Q: What does DFT-HSE06 give for the F-decorated •Ge≡Ge_3 center in the near-interface region of a GeO2/Ge(001) stack (z = 1.4 Å into Ge, with z = 0 at interface 2) (remark: one site in one model)?
A: The net spin moment (charge state 0) is 0.00 μB, the length of the F atom's shortest bond, to Ge (charge state 0) is 1.753 Å and the intrinsic atomic orbital (IAO) charge of the F atom (charge state 0) is -0.51 e.

Task: estimate the DFT-HSE06 result for substitutional P on the Si site with added H near the SiO2/4H-SiC{0001} interface (3.2 Å into the 4H-SiC from its (0001) silicon-face interface with SiO2 (interface 1)) (remark: one site in one model).
Answer: net spin moment (charge state 0) 0.00 μB

Task: estimate the DFT-HSE06 result for the cross-layer S_SeV_Se complex in suspended monolayer 2H-WSe2 (remark: such sites, shapes and spins missed their lab check).
Answer: net spin moment (charge 0) 0.0 μB, distance from the S atom to its nearest neighbour, W (charge 0) 2.37 Å, Bader charge of the S atom (charge 0) -0.80 e, net spin moment (charge -1) 1 μB, distance from the S atom to its nearest neighbour, W (charge -1) 2.37 Å and Bader charge of the S atom (charge -1) -0.83 e

Task: estimate the DFT-HSE06 result for O vacancy in the vicinity of the a-SiO2/a-ZrO2 interface (site in the amorphous ZrO2 film, 3.0 Å off interface 2, CN = 4 (Zr)) (remark: one site in one model).
Answer: net spin moment (charge state +1) 1 μB, shortest distance across the vacancy, Zr-Zr (charge state +1) 3.31 Å and largest Hirshfeld spin of one atom, on Zr (charge state +1) 0.41 μB

Q: What does DFT-HSE06 give for substitutional N on an O site near the amorphous HfO2/amorphous SiO2 interface (site in the amorphous HfO2 film, 1.3 Å off interface 1, CN = 3 (Hf)) (remark: one site in one model)?
A: The net spin moment (charge state +5) is 0.00 μB, the length of the N atom's shortest bond, to O (charge state +5) is 1.206 Å and the intrinsic atomic orbital (IAO) charge of the N atom (charge state +5) is 0.36 e.

Q: What does DFT-HSE06 give for an O vacancy with added 2 H near the interface of amorphous SiO2 on β-Ga2O3(-201) (1.0 Å into the β-Ga2O3 from interface 1) (remark: one site in one model)?
A: The net spin moment (charge state +1) is 1 μB and the largest Hirshfeld spin of one atom, on Ga (charge state +1) is 0.52 μB.

Task: estimate the DFT-HSE06 result for a Si vacancy decorated with 3 H atoms near the interface of Si3N4 on Si(001) (z = 3.8 Å into Si, with z = 0 at interface 1) (remark: one site in one model).
Answer: net spin moment (charge state -1) 0.00 μB

Task: estimate the DFT-HSE06 result for Ga vacancy near the pseudomorphic In0.5Ga0.5As/InP(001) interface (8.1 Å deep in In0.5Ga0.5As, measured from interface 1, 4-fold coordinated by As) (remark: one site in one model).
Answer: net spin moment (charge state -2) 1 μB, shortest distance across the vacancy, As-As (charge state -2) 3.51 Å and largest Hirshfeld spin of one atom, on As (charge state -2) 0.26 μB

Q: What does DFT-HSE06 give for Ga on Hf's site near the interface of amorphous HfO2 on amorphous In3GaZn2O8 (5.8 Å into the amorphous HfO2 from interface 2, at a site bonded to 6 O) (remark: one site in one model)?
A: The net spin moment (charge state +1) is 0.00 μB, the length of the Ga atom's shortest bond, to O (charge state +1) is 1.873 Å and the intrinsic atomic orbital (IAO) charge of the Ga atom (charge state +1) is 1.04 e.

Task: estimate the DFT-HSE06 result for interstitial O atom in the vicinity of the a-SiO2/a-InGaZnO4 interface (d = 1.8 Å from interface 1 into a-SiO2, bonding: 2 Si (q = +2), 2 Si (q = -2)) (remark: one site in one model; the defect moves or rebonds away from this site; its depth differs with its charge).
Answer: net spin moment (charge state +2) 0.00 μB, length of the O atom's shortest bond, to Si (charge state +2) 1.599 Å and intrinsic atomic orbital (IAO) charge of the O atom (charge state +2) -0.90 e

Task: estimate the DFT-HSE06 result for Ga on Hf's site near the interface of amorphous HfO2 on amorphous InGaZn4O7 (1.0 Å into the amorphous HfO2 from interface 1, at a site bonded to 7 O) (remark: one site in one model).
Answer: net spin moment (charge state +1) 0.00 μB, length of the Ga atom's shortest bond, to O (charge state +1) 1.899 Å and intrinsic atomic orbital (IAO) charge of the Ga atom (charge state +1) 1.04 e

Q: What does DFT-HSE06 give for S on As's site with added H near the interface of Al2O3 on As-terminated In0.5Ga0.5As(001) (depth 4.0 Å in the In0.5Ga0.5As, upper As-terminated (001) face against Al2O3, interface 1) (remark: one site in one model; its depth differs with its charge)?
A: The net spin moment (charge state +2) is 0.00 μB.

Task: estimate the DFT-HSE06 result for B replacing one Si atom near the interface of the Si4O5N2/Si(001) stack after H addition (z = 3.5 Å into Si, with z = 0 at interface 1) (remark: one site in one model).
Answer: net spin moment (charge state -1) 1 μB and largest Hirshfeld spin of one atom, on Si (charge state -1) 0.30 μB

Q: What does DFT-HSE06 give for O vacancy in the vicinity of the a-HfO2/a-La2O3 interface (site in the amorphous HfO2 film, 4.3 Å off interface 1, CN = 3 (Hf)) (remark: one site in one model)?
A: The net spin moment (charge state +1) is 1 μB, the shortest distance across the vacancy, Hf-Hf (charge state +1) is 3.62 Å and the largest Hirshfeld spin of one atom, on Hf (charge state +1) is 0.29 μB.

Q: What does DFT-HSE06 give for interstitial O atom in the vicinity of the a-ZrO2/a-Al2O3 interface (5.5 Å deep in the a-Al2O3 layer measured from interface 1, with bonds to 2 Al and 1 O when charged 0, and to 4 Al when charged -2) (remark: one site in one model)?
A: The net spin moment (charge state -2) is 0.00 μB, the length of the O atom's shortest bond, to Al (charge state -2) is 1.757 Å and the intrinsic atomic orbital (IAO) charge of the O atom (charge state -2) is -0.90 e.

Q: What does r²SCAN+rVV10 give for one fluorine atom on suspended monolayer 1H-MoS2 with a single top-side sulfur vacancy (permeation TS) (remark: bonds of the sheet break open)?
A: The net spin moment is 1 μB, the size of the largest atomic moment that opposes the main one (in its PAW sphere) is 0.51 μB and the size of the largest atomic moment (in its PAW sphere) is 0.52 μB.

Q: What does DFT-HSE06 give for interstitial O near the interface of amorphous HfO2 on amorphous InGa3Zn2O8 (0.7 Å into the amorphous HfO2 from interface 1, bonded to 2 O at charge +2, bonded to 2 Hf + 2 Zn at charge -2) (remark: one site in one model)?
A: The net spin moment (charge state -2) is 0.00 μB, the length of the O atom's shortest bond, to Zn (charge state -2) is 1.929 Å and the intrinsic atomic orbital (IAO) charge of the O atom (charge state -2) is -1.07 e.

Task: estimate the DFT-HSE06 result for a near-interface oxygen vacancy in the Al2O3/As-terminated GaAs(001) stack (depth 4.0 Å into a-Al2O3 above interface 1, the upper GaAs(001) face with As termination, bonded to 3 Al) (remark: one site in one model).
Answer: net spin moment (charge state +1) 1 μB, shortest distance across the vacancy, Al-Al (charge state +1) 3.18 Å and largest Hirshfeld spin of one atom, on Al (charge state +1) 0.46 μB

Task: estimate the DFT-HSE06 result for interstitial C atom in the vicinity of the a-Al2O3/a-InGaZn4O7 interface (1.8 Å past interface 1 into the amorphous InGaZn4O7, for q = +4 bound to 3 O, for q = 0 bound to 1 O + 2 Zn) (remark: one site in one model; its depth differs with its charge).
Answer: net spin moment (charge state +3) 1 μB, length of the C atom's shortest bond, to O (charge state +3) 1.326 Å, intrinsic atomic orbital (IAO) charge of the C atom (charge state +3) 0.42 e and largest Hirshfeld spin of one atom, on C (charge state +3) 0.43 μB

Task: estimate the DFT-HSE06 result for a missing aluminum atom near the interface of Al0.5Ga0.5N coherently grown on GaN(0001) (1.0 Å into Al0.5Ga0.5N from interface 2, N-face GaN (000-1) / Al0.5Ga0.5N, 4-fold N coordination) (remark: one site in one model; the defect moves or rebonds away from this site).
Answer: net spin moment (charge state +4) 1 μB, shortest distance across the vacancy, N-N (charge state +4) 1.26 Å and largest Hirshfeld spin of one atom, on N (charge state +4) 0.75 μB

Q: What does HSE06-D3(BJ) on r²SCAN+rVV10 geometries give for one Cl atom on free-standing monolayer 1H-WS2 with one S vacancy in the upper face (at the transition state for passing through) (remark: bonds of the sheet break open)?
A: The net spin moment is 1 μB and the calculated gap between the filled and empty levels at Γ (in a periodic sheet of 80 atoms) is 0.66 eV.

Task: estimate the DFT-HSE06 result for an O vacancy near the interface of SiO2 on Si3N4 (model 2) (site in the amorphous SiO2 film, 3.2 Å off interface 1, CN = 2 (Si)) (remark: one site in one model).
Answer: net spin moment (charge state +1) 1 μB, shortest distance across the vacancy, Si-Si (charge state +1) 3.28 Å and largest Hirshfeld spin of one atom, on Si (charge state +1) 0.42 μB

Q: What does DFT-HSE06 give for N on Si's site with added H near the interface of Si2N2O on Si(001) (3.9 Å into the Si from interface 1) (remark: one site in one model)?
A: The net spin moment (charge state +2) is 0.00 μB.

Task: estimate the DFT-HSE06 result for the (V_O + H) complex near the SiO2/Si0.5Ge0.5(001) interface, Si0.5Ge0.5 relaxed (depth in a-SiO2 = 0.0 Å, relative to interface 1) (remark: one site in one model).
Answer: net spin moment (charge state 0) 1 μB, length of the H atom's shortest bond, to Si (charge state 0) 1.493 Å, intrinsic atomic orbital (IAO) charge of the H atom (charge state 0) -0.11 e and largest Hirshfeld spin of one atom, on Ge (charge state 0) 0.43 μB